r2SCAN gives Ti3Cu3O in #227 a modulus of rigidity (G) of 83 GPa and a tensile modulus of 215 GPa.
derived from strained cells' stresses (r²SCAN) predicts that CsPbSb in #156 (temperature: 600, bands: hse06, carriers: holes, doping: 19) has a longitudinal sound velocity of 2.4 km/s.
optB86b-vdW predicts that ruthenium diboride in #166 has a magnetization M of 0.0 μB per atom.
PBEsol predicts that the SrLa2Si2S2(10-14) surface in #166 has a vacuum work function of 3.2 eV.